Simulation summary

According to r2SCAN, LiGaSSe (I2_12_12_1) (-1% biaxial strain in the (010) plane) has a lowest zone-center optical phonon frequency (negative if imaginary) of 90.67 cm^-1.

In experiments on Mo3Ga (Pm-3n), the band gap is 0 eV (A15, a metal, no gap). At the HSE06 level, A15 Mo3Ga shows a theoretical bandgap of 0.00 eV.

At the PBEsol level, PbMg3Se2Te2 (Amm2) shows a harmonic mean of the directional hole effective masses of 0.708 m₀, a G_Hill of 12.19 GPa, an aggregate Young's modulus Y (VRH) of 32.98 GPa, a ν_VRH of 0.353 and a polycrystalline P-wave velocity of 3.376 km s⁻¹.

According to SevenNet-0+D3(BJ) (machine-learned potential), HfSnGe2O8 (Cm) has a ΔHf of -2.15 eV per atom.

According to r2SCAN, Pb4SnS3Se2 (Imm2) (-2% biaxial strain in the (100) plane) (remark: without LO-TO splitting) has a maximum zone-center phonon frequency (no LO-TO splitting) of 221 cm^-1.

At the r2SCAN level, LaCuGa6 (P4/mmm) shows a V/N of 18.6 Å³/atom.

At the PBEsol level, Sc3Ag2Ir (P-3m1) shows a polycrystalline P-wave velocity of 4.516 km s⁻¹, an isotropic aggregate VS of 2.150 km s⁻¹ and a Debye temperature derived from elastic moduli of 274.1 K.

At the MACE-MPA-0 (machine-learned potential) level, BaMg3Te4 (Pm-3m) shows a V/N of 32.1 Å³/atom.

When BeO (P63mc) at ambient pressure is measured, the thermal conductivity is 250 W/(m K) (substrate). According to PET-OMat-S (machine-learned potential), BeO (Pm-3n) (at 5 GPa) has a lowest zone-center optical phonon frequency (negative if imaginary) of 325.7 cm^-1, a lattice thermal conductivity at 300 K, averaged over x, y and z of 70.57 W/mK and an average κL at 300 K (isotopically pure) of 70.76 W/mK.

At the M06 level, CdHg2S2Se (Cmc2_1) shows a theoretical bandgap of 1.55 eV.

At the r2SCAN level, Cs5F4I (C2/m) shows a lowest zone-center optical phonon frequency (negative if imaginary) of 27.34 cm^-1.

According to r2SCAN, geikielite (MgTiO3) (R-3) (-1.5% uniaxial strain along [0001]) has a total energy per atom referenced to zero strain of 1.959 meV atom⁻¹ and a uniaxial stress σ (positive in tension) of -3.778 GPa.

According to GW (G0W0 from PBEsol), C2F4S2 (P2_1/c) has a theoretical minimum direct band gap of 5.953 eV.

According to r2SCAN+rVV10+SOC, ScMo2B4 (Immm) has an electronic DOS in a window of about ±0.2 eV centered on the Fermi energy of 0.217 states/eV per atom.

At the TM level, BaCuAs2 (Cmcm) shows an electronic DOS in a window of about ±0.2 eV centered on the Fermi energy of 0.328 states/eV per atom.

At the PBEsol level, La4SbAs3 (Pm-3m) shows a theoretical bandgap of 0.00 eV.

According to r2SCAN, K2ZrTeO6 (Fm-3m) (remark: doubtful) has a harmonic mean of the directional hole effective masses of 1.462 m₀.

At the HSE06 level, RbK3Na2P2 (P3m1) (on the lattice of RbK3Na2As2) shows a theoretical bandgap of 0.76 eV.

At the HSE06 level, Hg2Zn3CdSe6 (P1) shows a ΔHf of -0.66 eV per atom.

According to r2SCAN, SrZnSn3 (I4mm) has a lowest zone-center optical phonon frequency (negative if imaginary) of 45.75 cm^-1.

According to TM, CeScSi (I4/mmm) has a magnetization M of 0.44 μ_B/atom.

Measurements on unstrained GeO2 (rutile, P42/mnm) find a band gap of 4.68 eV. At the r2SCAN level, β-cristobalite-type GeO2 (I-42d) (+2% biaxial strain in the (001) plane) shows a theoretical minimum direct band gap of 4.651 eV.

At the HSE06 level, Ca5Pd (P-62m) (remark: without LO-TO splitting) shows a maximum zone-center phonon frequency (no LO-TO splitting) of 202 cm^-1.

At the AM05 level, CsB2NbO6 (R-3m) (remark: doubtful) shows a harmonic mean of the directional hole effective masses of 1.902 m₀.